Computed values

| crystal | space group | method | result |
|---|---|---|---|
| SrGa4Al3 | P4/mmm | r2SCAN | electric field gradient Vzz at Sr -0.48 ×10²¹ V/m²; electric field gradient asymmetry η at the strontium nucleus 0.00; size of the Sr NMR quadrupolar coupling CQ 3.57 MHz; position of the highest-frequency peak in the strontium NQR spectrum 0.595 MHz; electric field gradient Vzz at Ga -4.28 ×10²¹ V/m²; electric field gradient asymmetry η at the gallium nucleus 0.08 |
| Tl2MnNp2Se6 | C2/m | r²SCAN+rVV10 | 5f orbital population per Np atom (occupied states) 3.9; occupied Np 5f band center relative to the valence band maximum -1.10 eV; 4p orbital population per Se atom (occupied states) 4.5; occupied Se 4p band center relative to the valence band maximum -2.27 eV |
| BaRu2Ge2B | P4/mmm | r2SCAN | mean imaginary dielectric constant ε₂ due to interband transitions at wavelengths of 800 to 2500 nm 23 |
| MnPd3Al2 | P4/mmm | r2SCAN | ωp 5.35 eV; rms band velocity at the Fermi level 6.85 ×10⁵ m/s; resistivity–mean free path product (ρλ) 12.4 ×10⁻¹⁶ Ω m²; minimum plasma energy ħω_p 3.15 eV; highest plasma frequency ωp in any direction 6.16 eV; best-axis ρλ 9.40 ×10⁻¹⁶ Ω m² |